{"formula": "LuCu2Si2", "sg": "I4/mmm", "case": "lattice parameters set to CaCu2Si2 values", "xc": "DFT-PBEsol", "resistivity times mean free path, ρλ (along c) [10⁻¹⁶ Ω m²]": 12.98}
{"formula": "LaSi2Ge2", "sg": "P-3m1", "case": "lattice parameters set to LaAl2Ge2 values", "xc": "DFT-PBEsol", "resistivity times mean free path, ρλ (along c) [10⁻¹⁶ Ω m²]": 12.59}
{"formula": "NaAg2", "sg": "Fd-3m", "case": "(001)-plane biaxial strain: +1.5%", "xc": "DFT-r2SCAN", "resistivity times mean free path, ρλ (along c) [10⁻¹⁶ Ω m²]": 13.73}
{"formula": "W3Nb2", "sg": "R-3m", "case": "on the lattice of W3Mo2", "xc": "DFT-r2SCAN", "resistivity times mean free path, ρλ (along c) [10⁻¹⁶ Ω m²]": 8.088}
{"formula": "hcp Mg", "sg": "P63/mmc", "xc": "DFT-PBE", "resistivity times mean free path, ρλ (along c) [10⁻¹⁶ Ω m²]": 8.833}
{"formula": "Pt2Ga3", "sg": "P-3m1", "case": "(0001)-plane biaxial strain: -0.75%", "xc": "DFT-r2SCAN", "resistivity times mean free path, ρλ (along c) [10⁻¹⁶ Ω m²]": 28.47, "energy relative to the unstrained cell [meV/atom]": 0.945, "mean in-plane stress, positive in tension [GPa]": -1.242}
{"formula": "TiWAl2", "sg": "P4/mmm", "case": "on the lattice of TiCuAl2", "xc": "DFT-PBEsol", "resistivity times mean free path, ρλ (along c) [10⁻¹⁶ Ω m²]": 8.364}
{"formula": "TiCu", "sg": "P4/mmm", "case": "lattice parameters set to TiGa values", "xc": "DFT-r2SCAN", "remark": "doubtful", "resistivity times mean free path, ρλ (along c) [10⁻¹⁶ Ω m²]": 8.594, "Poisson's ratio (Hill average)": 0.290, "longitudinal speed of sound in a polycrystal [km/s]": 4.947, "transverse speed of sound in a polycrystal [km/s]": 2.690, "elastic Debye temperature [K]": 358.9, "measured": "unstrained Cu0.5Ti0.5 (alloy, amorphous): Debye temperature = 326 K (calorimetric, melt-spun ribbon, from low-temperature T^3 term, pulse calorimetry); unstrained TiCu (amorphous): Poisson's ratio = 0.36 (293 K)"}
{"formula": "LaIrSi3", "sg": "I4mm", "xc": "DFT-PBEsol", "resistivity times mean free path, ρλ (along c) [10⁻¹⁶ Ω m²]": 18.67}